Simulation summary

LaPd6Pb in Fm-3m; DFT (r2SCAN); total magnetic moment per atom 0.00 μ_B/atom
ScRe in Pm-3m; DFT (r2SCAN); formation energy per atom 0.23 eV atom⁻¹
ordered LiBa<sub>0.5</sub>Sr<sub>0.5</sub>Br<sub>3</sub> in Pm, No. 6; BEEF-vdW; average volume per atom 30.5 Å3/atom
CoAu<sub>3</sub>Cl<sub>6</sub> in C2/m, No. 12; DD-r2SCANH with spin-orbit coupling; calculated bandgap energy 1.94 eV